compound, space group, functional, real dielectric function ε1(633 nm), ε2 at 633 nm
CaPd6Au2, P42/mnm, r2SCAN, -5.5, 17
Cu9Al2Ge, P4/mmm, r2SCAN, -13, 7.4